First-principles data

Calculations on LaSeBr in P4/nmm with r2SCAN+rVV10 yield a density of 5.29 g/cm³, an energy above competing phases of 63 meV/atom and a cohesive energy of 5.07 eV/atom.